Formula  Symmetry  System  Theory  Calculated minimum direct band gap [eV]
ordered Sn0.5Si0.5O2  C2, No. 5  ε_[010] = +1.6%, uniaxial  rSCAN  3.560